First-principles data

Q: What does HSE06 ΔSCF on r2SCAN+rVV10 geometries give for an F atom (in a molecule with no bond to the surface; bonded to Cl; accepting an H bond from O; one of 2 alike) of intact adsorbed ClF3 on amorphous SiO2 with 4.1 OH per nm² (coverage 0.69 per nm²) (remark: not checked against measurements; one small patch, and a learned potential made the glass; the surface is metastable, as it has a lower form)?
A: The shift in F 1s binding energy relative to F–Cl in gaseous ClF3 at 1.71 Å bond length is -1.36 eV.

Q: What does r2SCAN+rVV10 give for the band of the antisymmetric deformation of CH3 bonded to Ir (mixed with the antisymmetric deformation of CH3 bonded to Pt; 2 modes per cell) at the reacting site after the step Pt(MeCp)Me3 → Pt(MeCp)Me2* + Me* on clean Ir(111) surface (1.0 nm² cell) (remark: other bonds also changed, which the equation doesn't show; the product may have lower forms)?
A: The weight of the assigned motion in the band is 64 %.

Task: estimate the PBEsol result for H diffusion along the Σ11 symmetric tilt grain boundary of fcc Ag with boundary plane (113) and tilt axis [1-10] (remark: the same calculation in r2SCAN missed its lab check).
Answer: relative stability of substitutional H (energy above the lowest-energy H state there) 0.77 eV and relative energy of interstitial H, referenced to the most stable H state there 0.00 eV

Q: What does B3LYP-D4/C-PCM give for the second TS in the aqueous Al-O bond-breaking reaction between HF and the AlF2(H2O)-OAl(OH)2(H2O) cluster model of Al2O3 (3 further explicit waters, etchant at 1 mol/L, a path on which the metal first binds the new group; at this point: Al-O breaks)?
A: The imaginary frequency magnitude is 52 cm^-1.